Simulation summary

HSE06 gives RbLiMgCl₄ [I4mm, tetragonal] a computed VBM–CBM gap of 5.39 eV.

HISS gives Zn4SSe2Te [R3m] a computed VBM–CBM gap of 0.00 eV.